DFT results

1. Pb2PtI6 (space group P21/c): HSE calculated band-gap energy 2.21 eV
2. ordered OsTe1.5Se0.5 (space group R-3, rhombohedral): r²SCAN calculated band-gap energy 0.00 eV
3. Hg2AlBr4 (space group P-1, triclinic): r²SCAN+rVV10 calculated band-gap energy 2.10 eV
4. Li4PtZnGe2 (space group R3m, rhombohedral): r²SCAN calculated band-gap energy 0.00 eV
5. Ba3BiO3Br3 (space group Pnma, orthorhombic): HSE calculated band-gap energy 5.14 eV
6. LiTaSiO5 (space group C2/c, monoclinic): HSE calculated band-gap energy 5.45 eV
7. MoSiO5 (space group P4/nmm): r²SCAN calculated band-gap energy 2.23 eV
8. KBF4 (potassium tetrafluoroborate) (space group F-43m, cubic): HSE calculated band-gap energy 9.16 eV
9. Ca3Ge2P4 (space group P21/c): HSE calculated band-gap energy 1.37 eV
10. Ba3Er4O9 (space group P3, trigonal): HSE (remark: 4f levels left out) calculated band-gap energy 4.92 eV
11. Nb3Cu2Ga4 (space group R-3m, rhombohedral), non-spin-polarized: r²SCAN calculated band-gap energy 0.00 eV
12. CsYHgS3 (space group Cmcm): HSE calculated band-gap energy 3.06 eV